formula  space group  system  functional  remark  result
zinc-blende InP  F-43m  defect pair of antisite P on the In sublattice and N at the P position, charge 0, C3v symmetry, local vibrational mode: the 6th highest of 7 found about its light atoms, in a phonon gap  r²SCAN  further local modes may be missing  fractional contribution of the defect's nitrogen atom to the kinetic energy of the mode 0.33; fractional contribution to the mode's kinetic energy from the largest contributor of 3 indium atoms 2.10 Å from the defect's nitrogen 0.15; fraction of the mode's kinetic energy on an In atom 2.10 Å from the defect's N (2nd largest fraction among 3 such atoms) 0.15; fraction of the mode's kinetic energy on an In atom 2.10 Å from the defect's N (3rd largest fraction among 3 such atoms) 0.15; fractional contribution of the defect's phosphorus atom to the kinetic energy of the mode 0.06; tilt of the defect N atom's oscillation direction away from ⟨111⟩ 0 deg
4H-SiC  P63mc  defect pair of antisite C on the Si sublattice and B at the Si position, 4H polytype, charge 0, C1 symmetry, local vibrational mode: the 2nd highest of 5 found about its light atoms, mostly of atoms other than the defect's C and B, in a phonon gap  r²SCAN  further local modes may be missing  fractional contribution to the mode kinetic energy from the lesser contributor of 2 carbon atoms 1.69 Å from the defect's carbon 0.03
rutile GeO2  -  defect pair of N at the O position and N at the O position, charge +2, C1 symmetry, local vibrational mode: the only one found about its light atoms, mainly a stretch of N-N  r²SCAN  -  fractional contribution of one of the defect's two nitrogen atoms to the kinetic energy of the mode 0.53; fractional contribution to the mode's kinetic energy from the defect's other nitrogen atom 0.47; polar angle θ of the displacement relative to c (one N of the two in the defect) 72 deg
wurtzite BeO  -  defect pair of a H interstitial and F at the O position, charge -2, Cs symmetry, local vibrational mode: the 3rd highest of 3  r²SCAN  -  fractional contribution of the defect's hydrogen atom to the kinetic energy of the mode 0.96; tilt of the defect H atom's oscillation direction away from the c-axis 11 deg
beta-Ga2O3  C2/m  defect pair of an O vacancy defect and Be at the Ga position, charge -1, at a 6-fold site of Ga and a 3-fold site of O, C1 but nearly Cs symmetry, local vibrational mode: the 2nd highest of 2  r²SCAN  -  fractional contribution of the defect's beryllium atom to the kinetic energy of the mode 0.59; kinetic energy distribution (KED) fraction for the more strongly contributing of 2 O atoms located 1.57 Å from the defect Be 0.10; KE(O)/KE(mode) for O at 1.57 Å from defect Be (lower ratio of 2 such atoms) 0.10; fraction of the mode's kinetic energy on one O atom 1.60 Å from the defect Be atom 0.07
hexagonal GaN  -  defect pair of Ca at the Ga position and B at the Ga position, charge -1, Cs symmetry, local vibrational mode: the 8th highest of 8 found about its light atoms, in a phonon gap  r²SCAN  the structure may be metastable in r2SCAN  kinetic energy distribution (KED) fraction for the more strongly contributing of 2 N atoms located 1.56 Å from the defect B 0.29; KE(N)/KE(mode) for N at 1.56 Å from defect B (lower ratio of 2 such atoms) 0.28; fractional contribution of the defect's boron atom to the kinetic energy of the mode 0.20; fraction of the mode's kinetic energy on one N atom 1.46 Å from the defect B atom 0.05
zinc-blende GaAs  F-43m  N on As's site next to Si on Ga's site, charge -1, Cs symmetry, local vibrational mode: the highest of 5, shared by the defect's Si and N  r²SCAN  -  fractional contribution of the defect's nitrogen atom to the kinetic energy of the mode 0.75; fractional contribution of the defect's silicon atom to the kinetic energy of the mode 0.24; tilt of the defect N atom's oscillation direction away from ⟨100⟩ 6 deg
HfSiO4  I41/amd  P on Si's site next to Ti on Hf's site, charge +1, C2v symmetry, local vibrational mode: the only one  r²SCAN  may lie within the host's longitudinal optical band  fractional contribution of the defect's phosphorus atom to the kinetic energy of the mode 0.28; kinetic energy distribution (KED) fraction for the more strongly contributing of 2 O atoms located 1.53 Å from the defect P 0.16; KE(O)/KE(mode) for O at 1.53 Å from defect P (lower ratio of 2 such atoms) 0.15; kinetic energy distribution (KED) fraction for the more strongly contributing of 2 O atoms located 1.55 Å from the defect P 0.07; KE(O)/KE(mode) for O at 1.55 Å from defect P (lower ratio of 2 such atoms) 0.07; tilt of the defect P atom's oscillation direction away from the c-axis 0 deg